First-principles data

When Bi3Sn2Cu in P-3, trigonal is calculated with r²SCAN+rVV10, the ΔH_f is 0.05 eV/atom.